First-principles data

formula, symmetry, system, method, remark, result
α-cristobalite SiO2(101) slab bearing 4.9 single silanols (≡Si-OH) per square nanometer of surface, -, "loss peak (mostly the O-H stretch of OH bonded to Hf; the lower in wavenumber of 2 such) in the infrared difference spectrum (after less before, reacting groups only, field normal to the surface, 20 cm-1 line width) of the step Hf-O-H* + HfCl4 → Hf-O-HfCl3* + HCl (earlier: HfCl4 binds at O-H and loses Cl as HCl, then H2O replaces the grafted group's Cl with OH, releasing HCl (three times)), 1.6 nm² per periodic cell", r2SCAN+rVV10, such values missed their lab check in r2SCAN+rVV10; the product may have lower forms, harmonic frequency 3806 cm^-1
baddeleyite-type HfO2, -, "Rh substituting for Hf (RhHf), N↑ − N↓ equivalent to 1 μB at q = -2 and 0 μB at q = -3, higher-lying local minimum at q = -2", DD-r2SCAN, such values missed their lab check, "E_rel (q = -2, from the q = -3 geometry) 0.99 eV; Huang–Rhys factor on the q = -2 potential energy surface, starting from the q = -3 structure 29; energy of the effective phonon mode at charge -2, 1D configuration coordinate for the -2/-3 transition 27 meV; E_rel (q = -3, from the q = -2 geometry) 0.95 eV; Huang–Rhys factor on the q = -3 potential energy surface, starting from the q = -2 structure 28; energy of the effective phonon mode at charge -3, 1D configuration coordinate for the -2/-3 transition 27 meV"
Si2H6(ads) → 2 SiH3(ads) on Rh(111) with 6.0 preadsorbed Cl atoms per nm², -, slab cell with a surface area of 1.01 nm², rev-vdW-DF2, "this method missed its lab check on clean surfaces' barriers; it may split as it lands; the path may rise further; only an estimate, as no saddle converged; further bonds break past the saddle", forward activation barrier from the adsorbed reactant 0.01 eV
a-Si3N4 with an areal density of 4.3 per nm² for NH2 and 4.3 per nm² for NH, -, "Mo(C6H6)2 adsorbed on a full inhibitor layer of acetic acid (bound by AcOH + NH2* → C2H3O2* + NH3; 4.3 per nm²), less one molecule per cell,, 1.16 nm² periodic slab, gas held at 10 Pa", transition-state theory on HSE06-D3(BJ)//r2SCAN+rVV10, not checked against measurements; a structure isn't fully relaxed; one patch of a glass that a learned potential made; the slab has a lower form; with estimated vibrations, "log₁₀ of the equilibrium fractional surface coverage of the undissociated molecule at 250 °C, reactions excluded -5.1"
clean AlN(10-10) slab, -, "surface Al atom (bonded to 4 N, and to Al of the adsorbate; 1.1 Å below the adsorbate-free surface's top heavy atom) beside reacted AlCl3 (split into AlCl2 (on Al and N) and Cl (on Al)), adsorbate coverage of 1.08 per nm²", r2SCAN ΔSCF on r2SCAN+rVV10 geometries, "its lab check passed, but had no case like this; other products may be lower", Al 2p3/2 chemical shift referenced to the substrate's own Al 2p3/2 line 0.29 eV; ΔBE_initial(Al 2p3/2) vs. substrate peak 0.24 eV; relaxation contribution to the Al 2p3/2 chemical shift with respect to the substrate peak 0.05 eV
"TiN (100), bare", -, "reaction Mo(PhEt)2 → Mo(PhEt)* + PhEt* (Mo(PhEt)2 = bis(ethylbenzene)molybdenum) at a full inhibitor layer of bis(dimethylamino)dimethylsilane (bound by SiMe2(NMe2)2 → SiC4H12N* + C2H6N*; 1.1 per nm²), less one molecule per cell,, 1.78 nm² periodic slab, gas held at 10 Pa", transition-state theory on rev-vdW-DF2//r2SCAN+rVV10, "not checked against measurements; a by-product's leaving isn't counted; a structure isn't fully relaxed; from a constrained structure, not a true saddle; with estimated vibrations", "log10 of the site-normalized net reaction rate in s⁻¹ at 150 °C, with competing channels neglected 4.2; log10 of the site-normalized net reaction rate in s⁻¹ at 250 °C, with competing channels neglected 3.9; log10 of the site-normalized net reaction rate in s⁻¹ at 350 °C, with competing channels neglected 1.4"
gas-phase dissociative electron attachment e⁻ + Hacac → acac⁻ + H, -, "parent molecule: acetylacetone (enol), acac: the neutral radical of the acetylacetonato ligand", CCSD(T)//ωB97X-D3(BJ), not checked against measurements, thermochemical onset at 0 K 1.30 eV
interstitial C at the coincidence interface of B20 CoSi(001) with bcc Ta(110), -, "1 solute per 1.15 nm², 6:15 surface unit cell match, twist angle 1°, Ta strain 2.7% and -3.2%", r2SCAN meta-GGA, "not checked against measurements; an idealized interface, with no sites tried inside the Ta; the host has moments that may be an artifact; the interface was relaxed in a higher electronic state", "segregation energy of the most favorable segregation site, with respect to an interstitial site in bulk CoSi (negative for binding) -5.17 eV"
perovskite cell of 8 CaTiO3 units with co-substitution of 1 Ti by Al and 1 O by F, -, "most stable arrangement identified, P1 cell fully relaxed at 0 GPa", DD-PBE0 on r2SCAN+rVV10 geometries, not checked against measurements, calculated band gap 3.90 eV
a-WO3 surface (4.1 OH nm⁻²) representing the native oxide of tungsten, -, "HfCl4 adsorbed, in-plane cell area 1.46 nm²", transition-state theory on HSE06-D3(BJ)//r2SCAN+rVV10, not checked against measurements; one patch of a glass that a learned potential made, Arrhenius desorption activation energy of the intact molecule at 250 °C 1.29 eV; common logarithm of k_des in s⁻¹ for the molecularly adsorbed species leaving intact at 150 °C 1.9; common logarithm of k_des in s⁻¹ for the molecularly adsorbed species leaving intact at 250 °C 4.9; common logarithm of k_des in s⁻¹ for the molecularly adsorbed species leaving intact at 350 °C 6.8; common logarithm of k_des in s⁻¹ for the molecularly adsorbed species leaving intact at 450 °C 8.2
•Ge≡Ge3 defect near the GeO2/Ge(001) interface, -, "0.9 Å into the Ge from interface 1, total charge 0, reaction: Ge-H + H′2 → Ge-H′ + HH′", r2SCAN + harmonic transition-state theory, one path at one site in one model; only H's modes are counted; no tunnelling; not checked against measurements, hydrogen-to-deuterium isotope effect on the forward reaction rate at 125 °C 3.2; hydrogen-to-deuterium isotope effect on the forward reaction rate at 400 °C 2.5; k_H/k_D for the reverse reaction at 125 °C 2.9; k_H/k_D for the reverse reaction at 400 °C 2.4
gaseous AgCl(NH3)⁻, -, "doublet, in loosely held pieces, anion of: amminechlorosilver", ωB97X-D3(BJ), -, silver–chlorine distance 2.479 Å; silver–nitrogen distance 3.468 Å
wurtzite Al0.67Sc0.33N(0001) film sandwiched between Rh-terminated RhAl(001) electrodes under short-circuit conditions, -, "8 cation planes thick, ordered alloy with zigzag chains of the rarer cation, CsCl-type RhAl strained to fit the film, abrupt single-domain model, planes counted from the interface that the polarization points away from", r2SCAN+rVV10, not checked against measurements; the electrode is strained by up to 5.3%, "layer-projected DOS at the Fermi energy, cation layer 1 0.033 per eV per cation; layer-projected DOS at the Fermi energy, cation layer 2 0.0046 per eV per cation; layer-projected DOS at the Fermi energy, cation layer 3 0.00055 per eV per cation; layer-projected DOS at the Fermi energy, cation layer 4 0.00016 per eV per cation; layer-projected DOS at the Fermi energy, cation layer 5 0.00049 per eV per cation; layer-projected DOS at the Fermi energy, cation layer 6 0.0028 per eV per cation"
native-oxide model for ruthenium consisting of a disordered RuO2 layer on Ru(0001) with 3.8 OH per square nanometre, -, "reaction MoCl5 → MoCl4* + Cl* at a full inhibitor layer of bis(dimethylamino)dimethylsilane (bound by SiMe2(NMe2)2 + H* → SiC4H12N* + C2H7N; 1.9 per nm²), in-plane cell area 1.57 nm²", rev-vdW-DF2//r2SCAN+rVV10, "not checked against measurements; from a constrained structure, not a true saddle; its electronic state is in doubt; one patch of a glass that a learned potential made; other bonds change too", "saddle-point energy relative to the isolated reactants -1.22 eV; TS energy on the inhibited surface relative to that on the uninhibited surface, each at its best site 0.53 eV"
gaseous GeHCl2, -, name: dichlorogermyl radical, binary-encounter-Bethe (BEB) theory on Hartree-Fock orbitals with an ωB97M-V threshold, not checked against measurements, electron energy at which the ionization cross section peaks 66 eV
reaction MoO(OH)Br2* + H* → MoOBr2* + H2O* on Si-terminated Mo3Si(110), -, -, r2SCAN+rVV10//rev-vdW-DF2, this method puts whole depositions too far uphill, energy of reaction with all species adsorbed separately 0.31 eV
amorphous In-Ga-Zn oxide (In:Ga:Zn = 4:2:3), -, "Zn atom (with a share of the trapped electrons; neighbours O at 1.86, 2.00 and 2.21 Å; nearest metal In at 2.60 Å; 1.64 Å from the defect) at an O vacancy holding one H (charge -1; as H on metal; the missing O was bonded to 1 In, 1 Ga and 2 Zn; nearest metals Zn at 1.6 Å, In at 2.0 Å, In at 2.2 Å, Zn at 2.3 Å and Ga at 3.0 Å)", r2SCAN meta-GGA, "a learned potential made the glass; it may ionize in a larger cell; metals trap two of the electrons, and in HSE06 such forms are almost never as stable as charge +1", increase in s-electron count within the atomic sphere relative to the same atom without the defect 0.07
the reaction C2H2* → 2 CH* on Ru(10-11), -, -, RPBE//rev-vdW-DF2, not checked against measurements, energy of reaction with all species adsorbed separately -1.13 eV
Σ5 (740)/(810)[001] asymmetric tilt grain boundary in fcc Cu, -, -, r2SCAN meta-GGA, -, shortest Cu–Cu interatomic distance 2.30 Å
c-[CCCH2CH2CCHCH2CH]* + O* → c-[CCCH2CH2CCCH2CH]* + OH* on Ir(111), -, -, harmonic transition-state theory on optB88-vdW//rev-vdW-DF2, the same calculation in rev-vdW-DF2 missed its lab check on barriers, "200 °C forward rate constant per site at unit coverages, log10(k/s⁻¹) -0.4; 300 °C forward rate constant per site at unit coverages, log10(k/s⁻¹) 2.1; 400 °C forward rate constant per site at unit coverages, log10(k/s⁻¹) 3.8; log10 k_b (s⁻¹ per site, unit coverages) at 300 °C 3.7"
amorphous oxide with a metal composition of In:Ga:Zn = 2:1:1, -, "O atom (bonded to 2 In and 1 Zn; 2.83 Å from the defect) at an O vacancy holding one H (charge +1; as H on metal; the missing O was bonded to 2 In and 1 Ga; nearest metals In at 2.1 Å, In at 2.4 Å, Zn at 2.6 Å, Ga at 2.7 Å and Zn at 3.1 Å)", r2SCAN meta-GGA, "such values missed their lab check; a learned potential made the glass; the sign means little, as η is near 1", electric quadrupole coupling constant C_Q of the O-17 nucleus -5.46 MHz; electric-field-gradient (EFG) asymmetry η 0.95
Al2O3 (bulk), R-3c, etch reaction 1/2 Al2O3(s) + 3 HCl(g) + 2 CO(g) → AlCl3(CO)2(g) + 1.5 H2O(g), RPBE//r2SCAN+rVV10, only r2SCAN+rVV10 has a lab check's verdict; the last uptake includes an O atom's return to its site, overall reaction energy per atom removed -0.04 eV
ScSi (scandium silicide), No. 63, "hop of a host Sc atom into an adjacent Sc vacancy, jump vector (0, 0.28, -0.5) in fractional coordinates, jump length 3.31 Å", DFT (PBEsol), not checked against measurements, energy barrier E_b 2.85 eV
gaseous SnMeBr, -, name: bromo(methyl)tin, ωB97X-D3(BJ), -, Hirshfeld atomic charge of Sn 0.40 e; q_Hirshfeld(CH₃) -0.16 e; Hirshfeld atomic charge of Br -0.24 e